DFT results

When LaCoPb (space group P4/nmm) is calculated with r2SCAN (remark: doubtful), the lowest zone-centre optic mode frequency (negative when imaginary) is 63.86 1/cm. When Zr3In2Ga (space group P4/mmm) is calculated with PET-OMat-S (machine-learned potential), the lowest zone-centre optic mode frequency (negative when imaginary) is 70.15 1/cm. We ran MACE-MPA-0+D3(BJ) (machine-learned potential) on HfZrTiSiSe8 (space group I-4) and found that its lowest zone-centre optic mode frequency (negative when imaginary) is 35.10 1/cm. When Cu2Ge2PBi3 (space group C2) is calculated with PET-MAD-S 1.6 (machine-learned potential), the lowest zone-centre optic mode frequency (negative when imaginary) is 40.98 1/cm. When Ta6W5Co (space group Immm) is calculated with PBEsol, the lowest zone-centre optic mode frequency (negative when imaginary) is 110.8 1/cm. When C31H16Br2N9 (space group P-1) (at 3 GPa) is calculated with r²SCAN+D3(BJ), the lowest zone-centre optic mode frequency (negative when imaginary) is 19.02 1/cm. We ran PET-OMat-S (machine-learned potential) on Pd4Zn5 (space group I4/mmm) and found that its lowest zone-centre optic mode frequency (negative when imaginary) is 30.75 1/cm. We ran SevenNet-l3i5 (machine-learned potential) on BaCdBiH (space group P4/nmm) and found that its lowest zone-centre optic mode frequency (negative when imaginary) is 20.38 1/cm.